DFT results

We ran PBE on the (110) surface plane of HfTiN₂ (P4/mmm) (d_slab = 8.8 Å) and found that its E_surf is 1.36 J/m^2.
When the (100) surface of TiFe3Co2 (Cmmm) (6.0 Å film) is calculated with AM05 (remark: doubtful: it includes the strain energy of another functional's geometry), the E_surf is 2.84 J/m^2.
We ran PW91 on the (010) surface plane of ReCoP (Pnma) (d_slab = 5.6 Å) (remark: doubtful: it includes the strain energy of another functional's geometry) and found that its E_surf is 2.36 J/m^2.
We ran PBEsol on the (101) surface of L10 NiFe (P4/mmm) (12.1 Å film) and found that its E_surf is 2.50 J/m^2.
When the (100) surface plane of theta-Al₂O₃ (d_slab = 17.2 Å) is calculated with PBEsol, the E_surf is 0.76 J/m^2. Experiment gives Al2O3 (phase not stated) a mean surface energy of 0.905 J/m² (face).
We ran WC on the (11-20) surface of Ga2AlN3 (P3m1) (8.0 Å film) (remark: doubtful: it includes the strain energy of another functional's geometry) and found that its E_surf is 2.16 J/m^2.
We ran PET-OMAD-S (machine-learned potential) on the (11-20) surface plane of Hg₄ZnSe₅ (R3m) (d_slab = 4.4 Å) and found that its E_surf is 0.17 J/m^2.
We ran r2SCAN on the (11-20) surface plane of Cd₂SeTe (P3m1) (d_slab = 8.9 Å) and found that its E_surf is 0.24 J/m^2.
When the (11-20) surface of Au3AgIn (P3m1) (4.6 Å film) is calculated with PET-OMAD-S (machine-learned potential), the E_surf is 0.86 J/m^2.
We ran r2SCAN on the (010) surface plane of GeSiO₄ (Cmmm) (d_slab = 12.3 Å) and found that its E_surf is 1.26 J/m^2.
We ran optB88-vdW on the (010) surface plane of TaIrSi (Pnma) (d_slab = 7.6 Å) (remark: doubtful: it includes the strain energy of another functional's geometry) and found that its E_surf is 2.96 J/m^2.
When the (001) surface plane of Sc₂TaNbO₈ (Immm) (d_slab = 10.3 Å) is calculated with PBEsol, the E_surf is 0.56 J/m^2.
When the (100) surface plane of Ru₃Ga (I4/mmm) (d_slab = 7.4 Å) is calculated with LDA (remark: doubtful: it includes the strain energy of another functional's geometry), the E_surf is 2.83 J/m^2.
We ran PET-OMat-S (machine-learned potential) on the (0001) surface plane of β-Ge₃N₄ (P6₃/m) (d_slab = 7.7 Å) and found that its E_surf is 1.95 J/m^2.
When the (11-20) surface plane of CdInAlO₄ (R3m) (d_slab = 6.7 Å) is calculated with MACE-MPA-0 (machine-learned potential), the E_surf is 0.78 J/m^2.
We ran MACE-MPA-0 (machine-learned potential) on the (11-20) surface plane of GeSiCSn (P3m1) (d_slab = 5.6 Å) and found that its E_surf is 0.97 J/m^2.